Calculated properties

When Cu₂AuAsS₄ [I4̄2m] is calculated with r²SCAN, the density is 5.67 g cm⁻³.
We ran r²SCAN on LaScNi2 [Amm2] and found that its formation energy is -0.3 eV atom⁻¹.
We ran r²SCAN on LaTiAs [P4/nmm] and found that its imaginary part of the dielectric constant due to interband transitions at 3 eV is 9.2 and its imaginary part of the dielectric constant due to interband transitions at 5 eV is 12.
We ran r²SCAN on Ba₂MgPt₂In₃ [Cm] and found that its DOS at the Fermi level is 0.43 per eV per atom.
We ran r²SCAN on BaZnSbF7 [P21/c] and found that its mean Ba Bader volume is 24.6 Å3, its mean Zn Bader volume is 8.9 Å3, its mean Sb Bader volume is 15.9 Å3 and its mean F Bader volume is 13.9 Å3.
We ran r²SCAN on Mo₃Al₄Ge₂ [C2] and found that its electron occupation of the 4p subshell per germanium atom is 2.7 and its centre of gravity of the occupied Ge 4p states with respect to the Fermi energy is -3.76 eV.
We ran r²SCAN on Sc3MgAg [Cmcm] and found that its volume is 22 Å³ per atom.
When AgInF4 [P21/c] is calculated with r²SCAN, the average Bader charge of Ag is 0.82 e, the average Bader charge of In is 2.20 e and the average Bader charge of F is -0.76 e.
We ran HSE on KSbSe₂ [P1̄] and found that its computed smallest direct gap is 2.13 eV, its computed band gap in the presence of spin-orbit coupling is 2.04 eV and its computed smallest direct gap including spin–orbit coupling (SOC) is 2.08 eV.
When La₂AgAu₃ [Fmmm] is calculated with r²SCAN, the electron occupation of the 5d subshell per gold atom is 9.6 and the centre of gravity of the occupied Au 5d states with respect to the Fermi energy is -4.69 eV.
We ran r²SCAN on KLuSiS₄ [P2₁] and found that its modulus of the lutetium nuclear quadrupole coupling e²Qq/h is 786 MHz, its Lu NQR frequency ν_NQR (highest line) is 159 MHz, its zz component of the Si electric-field-gradient tensor in its principal axis system is -1.05 ×10²¹ V/m² and its η of the EFG at Si is 0.71.
When C₁₄H₂₃NOSi [P1̄] is calculated with r2SCAN+rVV10, the shear modulus is 4.7 GPa, the elastic modulus (E) is 12.0 GPa, the Poisson's ratio (μ) is 0.28, the density is 1.24 g cm⁻³, the bulk modulus B is 8.9 GPa and the universal anisotropy factor AU is 1.3.
We ran r²SCAN on KLiBeCl₄ [P2₁/m] and found that its hole effective mass along the b axis is 0.79 mₑ and its hole eff. mass (a direction) is 15 mₑ.
When MnSb3 [Im-3] is calculated with r2SCAN+rVV10, the largest spin magnetic moment in an atom-centered sphere is 3.68 μ_B and the energy of the lowest competing magnetic order relative to the lowest altermagnetic order is -25 meV per magnetic atom.
We ran r²SCAN on LaMgRhGe₂ [I4̄m2] and found that its shear modulus is 56.5 GPa, its elastic modulus (E) is 142 GPa, its Poisson's ratio (μ) is 0.26, its density is 6.90 g cm⁻³, its bulk modulus B is 99.6 GPa and its universal anisotropy factor AU is 0.15.
We ran r²SCAN on CaTi2Pd9 [P4/mmm] and found that its imaginary part of the dielectric constant due to interband transitions at 3 eV is 23 and its imaginary part of the dielectric constant due to interband transitions at 5 eV is 6.7.